Calculated properties

Compound, System, Method, Remark, Result
amorphous SiO₂ with 4.1 OH per 100 Å² of surface, "reaction O-H* + Hf(OiPr)4 → O-Hf(OiPr)3* + iPrOH (Hf(OiPr)4 = tetraisopropoxohafnium) at a full inhibitor layer of bis(dimethylamino)dimethylsilane (bound by SiMe2(NMe2)2 + H* → SiC4H12N* + C2H7N; 2.1 per nm²), supercell area of 1.45 nm²", HSE06-D3(BJ)//r2SCAN+rVV10, not checked against measurements; an unconfirmed saddle; one patch of a glass that a learned potential made; the slab has a lower form, "transition-state energy (relative to the separated reactants) -0.07 eV; activation barrier (from the adsorbed state) 0.94 eV; shift of the transition-state energy by the inhibitor (inhibited less uninhibited surface, each at its best site) 1.27 eV"
the gas-phase dissociative electron attachment e⁻ + Si2H5 → SiH3SiH + H⁻, -, ωB97M-V//ωB97X-D3(BJ), not checked against measurements, thermochemical threshold energy at 0 K 2.15 eV
an isolated pair of neutral H and Mo atoms, "lowest electronic state found, relative to the separate atoms", scalar-relativistic LDA, not checked against measurements, interaction energy (0.05 Å apart) 8004.5 eV; interaction energy (0.07 Å apart) 5010.5 eV; interaction energy (0.1 Å apart) 2933.4 eV; interaction energy (0.125 Å apart) 2035.7 eV; interaction energy (0.15 Å apart) 1477.6 eV; interaction energy (0.2 Å apart) 860.8 eV
HfO₂ (amorphous), "reaction Hf-O + CH3OH → Hf-OCH3 + H-O of one molecule with one Hf-O bond, local geometry of one site selected for a low transition state: Hf–O 1.92 Å, Hf–O–Hf 113°, 7 O nearest neighbours at the attacked Hf, 2 Hf at the leaving O", r2SCAN+rVV10, this method missed its lab check on reaction energies; a learned potential made the glass; other bonds change too; the search is unsure in glasses with a metal; the molecule falls apart with no barrier; the attacked bond doesn't fully break, "reaction energy (from the free gas and the empty glass, negative if favourable) -0.39 eV"